{"compound": "FrBiCl6", "space_group": "R-3", "method": "r2SCAN", "remark": "doubtful", "harmonic average of the effective mass of holes over crystal directions [m_e]": 3.518}
{"compound": "Ti2Ge3C5", "space_group": "P3m1", "method": "PBEsol", "harmonic average of the effective mass of holes over crystal directions [m_e]": 0.507, "Hill shear modulus [GPa]": 88.83, "modulus of elasticity (Hill average) [GPa]": 228.2, "elastic stiffness c11 [GPa]": 324.5, "elastic stiffness c12 [GPa]": 103.0}
{"compound": "In2AlP2As", "space_group": "I-4m2", "method": "r2SCAN", "harmonic average of the effective mass of holes over crystal directions [m_e]": 0.208}
{"compound": "RbCuCl2", "space_group": "P4/nmm", "method": "r2SCAN", "remark": "doubtful", "harmonic average of the effective mass of holes over crystal directions [m_e]": 2.406}
{"compound": "KB2AsO6", "space_group": "R-3", "method": "PBEsol", "remark": "doubtful", "harmonic average of the effective mass of holes over crystal directions [m_e]": 3.077}
{"compound": "RbHCl2", "space_group": "I4/mcm", "method": "LDA", "remark": "doubtful", "harmonic average of the effective mass of holes over crystal directions [m_e]": 1.502}
{"compound": "In2Al3As3Sb2", "space_group": "Imm2", "method": "MS2", "harmonic average of the effective mass of holes over crystal directions [m_e]": 0.179}
{"compound": "BeHgMg2S4", "space_group": "R3m", "method": "r2SCAN-L", "harmonic average of the effective mass of holes over crystal directions [m_e]": 0.601}
{"compound": "CdAl4P4Se", "space_group": "R3m", "method": "mBEEF", "harmonic average of the effective mass of holes over crystal directions [m_e]": 0.507}
{"compound": "Ag3C3N3TeS2", "space_group": "Cm", "method": "MVS", "harmonic average of the effective mass of holes over crystal directions [m_e]": 0.737}
{"compound": "MgCd3HgO5", "space_group": "P1", "method": "r2SCAN", "remark": "doubtful: the gap is so narrow that the bands may be inverted", "harmonic average of the effective mass of holes over crystal directions [m_e]": 0.244}
{"compound": "CsKSb2STe2Se", "space_group": "P1", "method": "AK13", "harmonic average of the effective mass of holes over crystal directions [m_e]": 4.062}
{"compound": "KCs2P", "space_group": "Fm-3m", "method": "PBEsol", "harmonic average of the effective mass of holes over crystal directions [m_e]": 0.843, "elastic stiffness c11 [GPa]": 12.51, "elastic stiffness c12 [GPa]": 14.24, "elastic stiffness c44 [GPa]": 12.92}
{"compound": "RbGeP", "space_group": "R3m", "method": "PBEsol", "harmonic average of the effective mass of holes over crystal directions [m_e]": 0.242, "Hill shear modulus [GPa]": 25.71, "modulus of elasticity (Hill average) [GPa]": 62.93, "elastic stiffness c11 [GPa]": 80.55, "elastic stiffness c12 [GPa]": 21.49}
{"compound": "CsZnAs", "space_group": "P6_3/mmc", "method": "r2SCAN+D3(BJ)", "harmonic average of the effective mass of holes over crystal directions [m_e]": 0.142}
{"compound": "Cd3Zn2STe4", "space_group": "Cm", "method": "LDA", "harmonic average of the effective mass of holes over crystal directions [m_e]": 0.137}